DFT results

HSE06 gives ErNiNpO6 (space group P-31c, no. 163) (remark: 4f moments left out) a sizes of the largest moments within atomic spheres (Ni) of 1.69 μB.